DFT results

formula & space group & system & functional & result & experiment \\
\hline
SrTe & P63/mmc & - & GGA-PBEsol & enthalpy of formation -1.7 eV atom⁻¹ & - \\
ZrFeNi$_{2}$Pd$_{2}$ & Imm2 & - & r2SCAN meta-GGA & computed E$_{g}$ 0.0 eV & - \\
MgZrIrAl & F-43m & (110) surface, 4.5 Å film & PET-MAD-S 1.6 (machine-learned potential) & surface energy σ 1.3 J/m² & - \\
VOF$_{2}$ (vanadyl difluoride) & Imm2 & 2D sheet, 3 layers & r2SCAN meta-GGA & ionization potential 7.3 eV & - \\
K2NaIrH6 & Fm-3m & - & GGA-PBEsol & B$_{0}$ 32 GPa & - \\
MgZn$_{7}$O$_{8}$ & Cm & neutral missing O atom (site 8 of 8), 32-atom cell & r2SCAN meta-GGA & average outward breathing displacement of the defect's nearest neighbours -0.173 Å; greatest distance moved by any host atom 0.268 Å & - \\
Ba$_{3}$InSe$_{4}$Br & Fmmm & Cl on the Se site, 1 in 16 & GGA-PBEsol & total spin moment per cell 1 μ_B; maximum spin magnetic moment on a single atom 0.215 μ_B & - \\
Pt$_{3}$Al & Pm-3m & - & r2SCAN meta-GGA & cell length a 3.891 Å & a = 3.877 Å (L1_2) \\